First-principles data

tetragonal MnCoPd3Ni3 (space group P4mm, tetragonal) (+2% axial strain in the [001] direction) was studied in DFT-PBE, where its lattice constant a equals 3.728 Å, its lattice constant c equals 7.530 Å, its density equals 9.665 g/cm³, its mean distance to the nearest neighbour equals 2.576 Å, its shortest distance from Ni to its first shell of neighbours equals 2.544 Å and its longest distance from Ni to its first shell of neighbours equals 2.700 Å.